DFT results

According to harmonic transition-state theory on rev-vdW-DF2, the surface reaction CH2CHC_ads → CHCHC_ads + H_ads on single-crystal Co(0001) (remark: this method missed its lab check on barriers) has a log10 k_fwd (s⁻¹) at 200 °C of 9.5, a log10 k_fwd (s⁻¹) at 300 °C of 10.2, a log10 k_fwd (s⁻¹) at 400 °C of 10.7 and a log10 of the backward rate constant in site⁻¹ s⁻¹ at 300 °C and unit coverages of 8.9.
According to harmonic transition-state theory on rev-vdW-DF2, CCHC(C)CO* → CCHCC* + CO* on Ru(10-11) (remark: this method missed its lab check on barriers) has a log10 k_fwd (s⁻¹) at 200 °C of 8.1, a log10 k_fwd (s⁻¹) at 300 °C of 9.1, a log10 k_fwd (s⁻¹) at 400 °C of 9.8 and a log10 of the backward rate constant in site⁻¹ s⁻¹ at 300 °C and unit coverages of 2.4.
According to harmonic transition-state theory on r²SCAN+rVV10//rev-vdW-DF2, H–I bond scission of HI* to H* + I* over the Si termination of NbSi2(10-12) (remark: the same calculation in rev-vdW-DF2 missed its lab check on barriers; the surface itself rearranges) has a log10 k_fwd (s⁻¹) at 200 °C of 13.0, a log10 k_fwd (s⁻¹) at 300 °C of 13.1, a log10 k_fwd (s⁻¹) at 400 °C of 13.1, a log10 of the backward rate constant in site⁻¹ s⁻¹ at 300 °C and unit coverages of -3.1 and a log10 of the reaction probability per gas-surface collision at 300 °C of 0.0.
At the harmonic transition-state theory on rev-vdW-DF2 level, the reaction CH3C(CH2)OH* → CH3C(CH)OH* + H* on Co/Si-terminated CoSi2(110) (remark: this method missed its lab check on barriers) shows a log10 k_fwd (s⁻¹) at 200 °C of 6.0, a log10 k_fwd (s⁻¹) at 300 °C of 7.5, a log10 k_fwd (s⁻¹) at 400 °C of 8.6, a log10 of the backward rate constant in site⁻¹ s⁻¹ at 300 °C and unit coverages of 7.0 and a log10 of the reaction probability per gas-surface collision at 300 °C of -0.3.
At the harmonic transition-state theory on r²SCAN+rVV10//rev-vdW-DF2 level, the reaction Cu(Cp)* + H* → Cu* + CpH* on Al-terminated θ-CuAl2(001) (remark: the same calculation in rev-vdW-DF2 missed its lab check on barriers; the saddle is only one stage's, and another may be higher; DFT didn't follow the whole path) shows a log10 of the forward rate constant in s⁻¹ at 200 °C, per site at unit coverages of 3.5, a log10 of the forward rate constant in s⁻¹ at 300 °C, per site at unit coverages of 5.0 and a log10 of the forward rate constant in s⁻¹ at 400 °C, per site at unit coverages of 6.1.
According to harmonic transition-state theory on r²SCAN+rVV10//rev-vdW-DF2, the reaction CH3C(CH2)CH3* → CH3C(CH2)CH2* + H* on Mo(111) (remark: the same calculation in rev-vdW-DF2 missed its lab check on barriers) has a log10 k_fwd (s⁻¹) at 200 °C of 11.7, a log10 k_fwd (s⁻¹) at 300 °C of 11.9, a log10 k_fwd (s⁻¹) at 400 °C of 12.1, a log10 of the backward rate constant in site⁻¹ s⁻¹ at 300 °C and unit coverages of 6.6 and a log10 of the reaction probability per gas-surface collision at 300 °C of 0.0.
According to harmonic transition-state theory on optB88-vdW//rev-vdW-DF2, H abstraction from adsorbed AlH2(N(CH3)3), giving AlH(N(CH3)3)* + H*, on Al/Rh-terminated RhAl(110) (remark: the same calculation in rev-vdW-DF2 missed its lab check on barriers) has a log10 k_fwd (s⁻¹) at 200 °C of 12.5, a log10 k_fwd (s⁻¹) at 300 °C of 12.6, a log10 k_fwd (s⁻¹) at 400 °C of 12.7 and a log10 of the backward rate constant in site⁻¹ s⁻¹ at 300 °C and unit coverages of 12.3.
According to harmonic transition-state theory on optB88-vdW//rev-vdW-DF2, bond scission in Mo(NH2)(HF)* to give Mo(NH2)* and HF* on a β-Mo2N(001) slab terminated by Mo and N atoms (remark: the same calculation in rev-vdW-DF2 missed its lab check on barriers; only an estimate, as no saddle converged) has a log10 k_fwd (s⁻¹) at 200 °C of 9.8, a log10 k_fwd (s⁻¹) at 300 °C of 10.4, a log10 k_fwd (s⁻¹) at 400 °C of 10.8 and a log10 of the backward rate constant in site⁻¹ s⁻¹ at 300 °C and unit coverages of 11.6.
At the harmonic transition-state theory on rev-vdW-DF2 level, the reaction IrCp(CO)* → Ir(Cp)* + CO* on Ir(111) (remark: this method missed its lab check on barriers) shows a log10 k_fwd (s⁻¹) at 200 °C of 12.0, a log10 k_fwd (s⁻¹) at 300 °C of 12.1, a log10 k_fwd (s⁻¹) at 400 °C of 12.2 and a log10 of the backward rate constant in site⁻¹ s⁻¹ at 300 °C and unit coverages of 8.1.
According to harmonic transition-state theory on optB88-vdW//rev-vdW-DF2, the reaction Rh(CH2CHCH2)3* + O* → Rh(CH2CHCH2)2(CH2CHCH)* + OH* on Rh(111) precovered with 5.1 O per nm² (1.57 nm² cell) (remark: the same calculation in rev-vdW-DF2 missed its lab check on clean surfaces' barriers; may be too fast, as any rise to the separated fragments isn't counted) has a log10 of the forward rate constant in s⁻¹ at 200 °C, per site at unit coverages of 6.6, a log10 of the forward rate constant in s⁻¹ at 300 °C, per site at unit coverages of 7.7 and a log10 of the forward rate constant in s⁻¹ at 400 °C, per site at unit coverages of 8.4.
According to harmonic transition-state theory on optB88-vdW//rev-vdW-DF2, the reaction MoO2Br2* + Si* → MoO2Br* + SiBr* on Si-terminated tetragonal MoSi2(112) precovered with 12.1 O per nm² (A = 1.24 nm²) (remark: the same calculation in rev-vdW-DF2 missed its lab check on clean surfaces' barriers; the surface itself rearranges; the layer rearranges into a higher form than its reference, and a lower one may exist; it may split as it lands; the layer has a lower arrangement that the search missed; the barrier may be too high, as the path starts above the reactants' lowest state; the saddle has no imaginary mode on a rigid slab; may include a further rebuilding of the surface) has a log10 of the forward rate constant in s⁻¹ at 200 °C, per site at unit coverages of -19.8, a log10 of the forward rate constant in s⁻¹ at 300 °C, per site at unit coverages of -14.5 and a log10 of the forward rate constant in s⁻¹ at 400 °C, per site at unit coverages of -10.8.
According to harmonic transition-state theory on r²SCAN+rVV10//rev-vdW-DF2, the reaction cyclo[C(CH3)(SiH3)CHCHCHCH]* → (MeCp)* + SiH3* on Si-terminated PtSi(011) (axes b < a < c) (remark: the same calculation in rev-vdW-DF2 missed its lab check on barriers) has a log10 k_fwd (s⁻¹) at 200 °C of -0.3, a log10 k_fwd (s⁻¹) at 300 °C of 1.9, a log10 k_fwd (s⁻¹) at 400 °C of 3.5, a log10 of the backward rate constant in site⁻¹ s⁻¹ at 300 °C and unit coverages of -5.5 and a log10 of the reaction probability per gas-surface collision at 300 °C of 0.0.
According to harmonic transition-state theory on rev-vdW-DF2, splitting of chemisorbed SiH2Cl into adsorbed SiH2 and a chlorine adatom on Si-terminated Mo3Si(110) (remark: this method missed its lab check on barriers) has a log10 k_fwd (s⁻¹) at 200 °C of 11.1, a log10 k_fwd (s⁻¹) at 300 °C of 11.4, a log10 k_fwd (s⁻¹) at 400 °C of 11.5 and a log10 of the backward rate constant in site⁻¹ s⁻¹ at 300 °C and unit coverages of 10.6.
According to harmonic transition-state theory on RPBE//rev-vdW-DF2, the reaction Ni(CH2CHCH2)(Cp)* → Ni(Cp)* + CH2CHCH2* on Ni/Si-terminated NiSi(111) precovered with 2.6 Si per nm² (A = 1.16 nm²) (remark: may be too fast, as any rise to the separated fragments isn't counted) has a log10 k_fwd (s⁻¹) at 200 °C of 9.2, a log10 k_fwd (s⁻¹) at 300 °C of 9.9, a log10 k_fwd (s⁻¹) at 400 °C of 10.5 and a log10 of the reaction probability per gas-surface collision at 300 °C of -5.1.
At the harmonic transition-state theory on r²SCAN+rVV10//rev-vdW-DF2 level, *C2H2 → *CHC + *H on t-WSi2(112) (tetragonal phase, Si-terminated) (remark: the same calculation in rev-vdW-DF2 missed its lab check on barriers) shows a log10 k_fwd (s⁻¹) at 200 °C of 4.4, a log10 k_fwd (s⁻¹) at 300 °C of 5.9, a log10 k_fwd (s⁻¹) at 400 °C of 7.1, a log10 of the backward rate constant in site⁻¹ s⁻¹ at 300 °C and unit coverages of 1.7 and a log10 of the reaction probability per gas-surface collision at 300 °C of 0.0.
According to harmonic transition-state theory on r²SCAN+rVV10//rev-vdW-DF2, the reaction CH3CH2CH* → CH3CH2C* + H* on Ru/Si-terminated CsCl-type RuSi(110) (remark: the same calculation in rev-vdW-DF2 missed its lab check on barriers) has a log10 k_fwd (s⁻¹) at 200 °C of 11.3, a log10 k_fwd (s⁻¹) at 300 °C of 11.6, a log10 k_fwd (s⁻¹) at 400 °C of 11.8 and a log10 of the backward rate constant in site⁻¹ s⁻¹ at 300 °C and unit coverages of 9.8.
According to harmonic transition-state theory on r²SCAN+rVV10//rev-vdW-DF2, the surface dissociation step CCCC(ad) → 2 C2(ad) on CoSi(100), Co/Si termination (remark: the same calculation in rev-vdW-DF2 missed its lab check on barriers; the slab's lower magnetic state isn't used) has a log10 k_fwd (s⁻¹) at 200 °C of 4.4, a log10 k_fwd (s⁻¹) at 300 °C of 5.8, a log10 k_fwd (s⁻¹) at 400 °C of 6.7 and a log10 of the backward rate constant in site⁻¹ s⁻¹ at 300 °C and unit coverages of 1.5.
According to harmonic transition-state theory on optB88-vdW//rev-vdW-DF2, SiF2I2_ad → SiF2I_ad + I_ad on δ-Ni2Si (100) (Ni-terminated, axes b < a < c) (remark: the same calculation in rev-vdW-DF2 missed its lab check on barriers) has a log10 k_fwd (s⁻¹) at 200 °C of 9.6, a log10 k_fwd (s⁻¹) at 300 °C of 10.1, a log10 k_fwd (s⁻¹) at 400 °C of 10.5 and a log10 of the reaction probability per gas-surface collision at 300 °C of 0.0.
According to harmonic transition-state theory on RPBE//rev-vdW-DF2, the surface reaction Al(CH3CH(CH2)CH3)3(ads) + TiCl4(ads) → Al(CH3CH(CH2)CH3)3Cl(ads) + TiCl3(ads) on Al-terminated Al3Ti(110) (remark: the saddle is only one stage's, and another may be higher; DFT didn't follow the whole path) has a log10 of the forward rate constant in s⁻¹ at 200 °C, per site at unit coverages of 2.5, a log10 of the forward rate constant in s⁻¹ at 300 °C, per site at unit coverages of 4.5, a log10 of the forward rate constant in s⁻¹ at 400 °C, per site at unit coverages of 5.9 and a log10 of the backward rate constant in site⁻¹ s⁻¹ at 300 °C and unit coverages of 2.3.
At the harmonic transition-state theory on rev-vdW-DF2 level, the dissociation of Al(CH3CH(CH2)CH3)2(Me-amd)* into Al(CH3CH(CH2)CH3)2* and Me-amd* on Al/Ni-terminated NiAl(110) (Me-amd: N,N'-dimethylacetamidinate) (remark: this method missed its lab check on barriers) shows a log10 k_fwd (s⁻¹) at 200 °C of 11.0, a log10 k_fwd (s⁻¹) at 300 °C of 11.3, a log10 k_fwd (s⁻¹) at 400 °C of 11.6, a log10 of the backward rate constant in site⁻¹ s⁻¹ at 300 °C and unit coverages of 8.4 and a log10 of the reaction probability per gas-surface collision at 300 °C of 0.0.
According to harmonic transition-state theory on RPBE//rev-vdW-DF2, the elementary step SiFN(CH3)2* + * → N(CH3)2* + SiF* on Si-terminated NiSi2(111) has a log10 k_fwd (s⁻¹) at 200 °C of 10.3, a log10 k_fwd (s⁻¹) at 300 °C of 10.9, a log10 k_fwd (s⁻¹) at 400 °C of 11.4 and a log10 of the backward rate constant in site⁻¹ s⁻¹ at 300 °C and unit coverages of 10.5.
According to harmonic transition-state theory on rev-vdW-DF2, the reaction Zr(CH3NCH2)(N(CH3)2)3* → Zr(N(CH3)2)3* + CH3NCH2* on Si-terminated ZrSi2(021) (axes c < a < b) (remark: this method missed its lab check on barriers) has a log10 k_fwd (s⁻¹) at 200 °C of 0.1, a log10 k_fwd (s⁻¹) at 300 °C of 2.5, a log10 k_fwd (s⁻¹) at 400 °C of 4.2 and a log10 of the backward rate constant in site⁻¹ s⁻¹ at 300 °C and unit coverages of 2.8.
At the harmonic transition-state theory on r²SCAN+rVV10//rev-vdW-DF2 level, the reaction I2* → 2 I* on Al-terminated γ-TiAl(110) (remark: the same calculation in rev-vdW-DF2 missed its lab check on barriers; the saddle is mainly another motion than the bond's breaking; the slab's lower magnetic state isn't used) shows a log10 k_fwd (s⁻¹) at 200 °C of 10.3, a log10 k_fwd (s⁻¹) at 300 °C of 10.6, a log10 k_fwd (s⁻¹) at 400 °C of 10.9, a log10 of the backward rate constant in site⁻¹ s⁻¹ at 300 °C and unit coverages of -5.1 and a log10 of the reaction probability per gas-surface collision at 300 °C of 0.0.
At the harmonic transition-state theory on RPBE//rev-vdW-DF2 level, Hf(HCl)NCl2* formation from Hf(NH)Cl3* on Hf/N-terminated HfN(100) (remark: the program warned about an electronic state; probably too high; no saddle, and the path may rise further) shows a log10 k_fwd (s⁻¹) at 200 °C of -18.4, a log10 k_fwd (s⁻¹) at 300 °C of -12.8 and a log10 k_fwd (s⁻¹) at 400 °C of -8.8.
At the harmonic transition-state theory on RPBE//rev-vdW-DF2 level, the dissociation of Ta(NH2)I4* into Ta(NH)I4* and H* on N-terminated ε-TaN(10-11) (remark: the barrier may be far too high, as the path may not begin at the reactant's lowest pose) shows a log10 k_fwd (s⁻¹) at 200 °C of 2.4, a log10 k_fwd (s⁻¹) at 300 °C of 4.2, a log10 k_fwd (s⁻¹) at 400 °C of 5.5 and a log10 of the backward rate constant in site⁻¹ s⁻¹ at 300 °C and unit coverages of -4.5.
At the harmonic transition-state theory on r²SCAN+rVV10//rev-vdW-DF2 level, the reaction TaF5* + Al* → TaF4* + AlF* on Al-terminated Al3Ta(110) (remark: the same calculation in rev-vdW-DF2 missed its lab check on barriers) shows a log10 of the forward rate constant in s⁻¹ at 200 °C, per site at unit coverages of 4.7, a log10 of the forward rate constant in s⁻¹ at 300 °C, per site at unit coverages of 6.2, a log10 of the forward rate constant in s⁻¹ at 400 °C, per site at unit coverages of 7.3 and a log10 of the backward rate constant in site⁻¹ s⁻¹ at 300 °C and unit coverages of 6.4.
According to harmonic transition-state theory on rev-vdW-DF2, the reaction CH3CH(CH3)NC(CH3)NC(CH2)CH3* + O* → CH3CH(CH3)NC(CH3)NC(CH2)CH2* + OH* on Cu(111) (remark: this method missed its lab check on barriers) has a log10 of the forward rate constant in s⁻¹ at 200 °C, per site at unit coverages of 9.4, a log10 of the forward rate constant in s⁻¹ at 300 °C, per site at unit coverages of 9.9, a log10 of the forward rate constant in s⁻¹ at 400 °C, per site at unit coverages of 10.2 and a log10 of the backward rate constant in site⁻¹ s⁻¹ at 300 °C and unit coverages of 7.6.
At the harmonic transition-state theory on rev-vdW-DF2 level, the reaction of adsorbed Al(CH3CH(CH2)CH3)3 with adsorbed IrCl(CO)3 to give adsorbed Al(CH3CH(CH2)CH3)3Cl and Ir(CO)3 on the Al/Ir-terminated (110) surface of IrAl (remark: this method missed its lab check on barriers; only an estimate, as no saddle converged) shows a log10 of the forward rate constant in s⁻¹ at 200 °C, per site at unit coverages of 9.8, a log10 of the forward rate constant in s⁻¹ at 300 °C, per site at unit coverages of 10.2 and a log10 of the forward rate constant in s⁻¹ at 400 °C, per site at unit coverages of 10.6.
At the harmonic transition-state theory on r²SCAN+rVV10//rev-vdW-DF2 level, the reaction SiHCl2* → SiHCl* + Cl* on Si-terminated TaSi2(10-12) (remark: the same calculation in rev-vdW-DF2 missed its lab check on barriers) shows a log10 k_fwd (s⁻¹) at 200 °C of 9.4, a log10 k_fwd (s⁻¹) at 300 °C of 10.0, a log10 k_fwd (s⁻¹) at 400 °C of 10.3 and a log10 of the backward rate constant in site⁻¹ s⁻¹ at 300 °C and unit coverages of 4.8.
At the harmonic transition-state theory on rev-vdW-DF2 level, the reaction H2O* + I* → HI* + OH* on Al/Co-terminated CoAl(110) (remark: this method missed its lab check on barriers) shows a log10 of the forward rate constant in s⁻¹ at 200 °C, per site at unit coverages of -1.4, a log10 of the forward rate constant in s⁻¹ at 300 °C, per site at unit coverages of 0.9, a log10 of the forward rate constant in s⁻¹ at 400 °C, per site at unit coverages of 2.5 and a log10 of the backward rate constant in site⁻¹ s⁻¹ at 300 °C and unit coverages of 10.4.
At the harmonic transition-state theory on r²SCAN+rVV10//rev-vdW-DF2 level, the reaction C2H5* → C2H4* + H* on Si/Ti-terminated Ti5Si3(0001) (remark: the same calculation in rev-vdW-DF2 missed its lab check on barriers; run without spin, with rev-vdW-DF2's change with spin added; the program warned about an electronic state; the barrier may be too low, as DFT didn't follow the whole path) shows a log10 k_fwd (s⁻¹) at 200 °C of 4.3, a log10 k_fwd (s⁻¹) at 300 °C of 5.8, a log10 k_fwd (s⁻¹) at 400 °C of 6.8 and a log10 of the backward rate constant in site⁻¹ s⁻¹ at 300 °C and unit coverages of -1.8.